{"formula": "Ba1 Cl2 O4", "sg": "C2/m", "xc": "r²SCAN", "average volume per atom [Å^3/atom]": 17.4}
{"formula": "TeO2", "sg": "Fdd2", "xc": "r2SCAN+rVV10", "pressure derivative of the average refractive index (dn/dP) [10⁻³ per GPa]": 19.30, "highest AO figure of merit for longitudinal acoustic waves [10⁻¹⁵ s³/kg]": 27.6, "maximum Brillouin figure of merit n⁷p²/(ρv) [10⁻⁹ m² s/kg]": 360.8}
{"formula": "F9 Pb3 Rb2 Tl1", "sg": "P3c1", "xc": "a search for other structures (r2SCAN, from learned potentials' guesses)", "energy of the lowest-lying other polymorph found by crystal structure prediction with respect to the given structure [meV/atom]": -2}
{"formula": "ZnZrNb2O8", "sg": "P2", "xc": "r2SCAN+rVV10", "heat of formation [eV per atom]": -2.95}
{"formula": "Cl2 I1 La1", "sg": "P2_1/m", "xc": "DD-r2SCANH with spin-orbit coupling", "theoretical energy band gap [eV]": 4.70}
{"formula": "Be1 Li1 Pd1 Pt1", "sg": "F-43m", "xc": "r²SCAN", "heat of formation [eV per atom]": -0.63}
{"formula": "K3SbSe3S", "sg": "R3c", "xc": "r2SCAN+rVV10", "total magnetic moment per atom [Bohr magnetons per atom]": 0.00}
{"formula": "Ba2 O3 Pb1", "sg": "P2", "xc": "r2SCAN+rVV10", "heat of formation [eV per atom]": -2.34}